Crystal	System	Theory	Remark	O 1s XPS binding energy shift (initial-state approximation) referenced to the mean of all O sites in the defect-free film [eV]	Initial-state ΔBE(O 1s) vs. the same atom without the defect [eV]
amorphous InGaZnO4 (cooled at 3 K/ps)	O atom (bonded to 1 Ga and 2 Zn; 3.91 Å from the defect) at an O vacancy (charge +2; the missing O was bonded to 1 In, 1 Ga and 1 Zn; nearest metals Zn at 2.3 Å, Zn at 2.8 Å, Ga at 3.0 Å, Ga at 3.0 Å and In at 3.2 Å)	DFT-r2SCAN	not checked against measurements; a learned potential made the glass; without the cell's charged background, about 0.2 eV higher per unit of positive charge; with the core hole its sign may differ	-0.02	-0.03